crystal, symmetry, functional, computed band gap [eV]
Y2PdAg intermetallic, "P4/mmm, no. 123", PBEsol+DMFT, 0.0